[HSE06+D3(BJ)] Na2PtI2Br4 (P-1, #2): hole mass (harmonic mean over directions) = 0.734 m_e, shear modulus (Hill average) = 8.79 GPa, Young's modulus (Hill average) = 22.67 GPa, highest zone-centre vibration of the computed cell = 236.7 cm⁻¹, energy of mixing from Na2PtI6 and Na2PtBr6 in the R-3 structure = 7.926 meV/atom, Poisson's ratio (Hill average) = 0.289
[PET-OMAD-S (machine-learned potential)] BaCdO2 (R-3m, #166): bulk modulus = 95 GPa
[HSE] NbSi (Cmcm, #63) (remark: doubtful: it includes the strain energy of another functional's geometry): formation energy = -0.67 eV per atom
[r²SCAN] CsInC2S6 (R-3, #148): static dielectric constant = 11.7
[r²SCAN] ScNbV4 (F-43m, #216): lowest optical phonon at the zone centre (negative if imaginary) = -95.71 cm⁻¹
[r²SCAN] Mn2CoSn (F-43m, #216): volume = 14.9 Å³ per atom
[rSCAN] YAlCO (R-3m, #166) (remark: doubtful: it includes the strain energy of another functional's geometry): formation energy = -1.92 eV per atom
[rVV10] Sc3AsS2Se4 (Cm, #8), +2.25% uniaxial strain along [010], other dimensions held: energy relative to the unstrained cell = 3.765 meV/atom, uniaxial stress, positive in tension = 2.239 GPa